* K2BiSbTe4 (R-3m): r2SCAN magnetic moment 0.00 Bohr magnetons per atom
* MnIn17Ga18As35S (Pm): r2SCAN+rVV10 magnetic moment 0.00 Bohr magnetons per atom
* Li12HgCd5S12 (C2): r2SCAN+rVV10 magnetic moment 0.00 Bohr magnetons per atom
* AgRh2Se4 (C2/m): r2SCAN+rVV10 magnetic moment 0.00 Bohr magnetons per atom
* Y3Ru4Si4 (I4/mmm): r2SCAN magnetic moment 0.00 Bohr magnetons per atom
* cubic CsSnCl3 (Pm-3m): r2SCAN+rVV10 magnetic moment 0.00 Bohr magnetons per atom
* Nd3MgAlS7 (P63): r2SCAN (remark: 4f moments left out) magnetic moment 0.00 Bohr magnetons per atom
* Ba3Ca2Ge3 (Cmcm): r2SCAN magnetic moment 0.00 Bohr magnetons per atom